Computed values

YFe2Ga (space group Pmma); DFT (r2SCAN); maximum on-site magnetic moment 2.52 μ_B; μ0M 0.73 T; magnitude of the spin polarisation P at the Fermi energy 13 %; E(lowest non-FM order) − E(FM) 4 meV per magnetic atom
orthorhombic Ir1 Ni3 (space group Pnma); DFT (r2SCAN); maximum on-site magnetic moment 0.91 μ_B; μ0M 0.67 T; magnitude of the spin polarisation P at the Fermi energy 53 %; E(lowest non-FM order) − E(FM) 43 meV per magnetic atom
orthorhombic Cd24 Hg7 Te32 W1 (space group P222); r2SCAN+rVV10 (remark: the magnetic order is undecided); maximum on-site magnetic moment 2.26 μ_B; μ0M 0.00 T; magnitude of the spin polarisation P at the Fermi energy 0.00 %; E(lowest non-FM order) − E(FM) -1 meV per magnetic atom
triclinic Au1 Cs8 Cu16 Se32 V7 (space group P1); r2SCAN+rVV10 (remark: the magnetic order is undecided); maximum on-site magnetic moment 0.25 μ_B; μ0M 0.01 T; E(lowest non-FM order) − E(FM) 0.0 meV per magnetic atom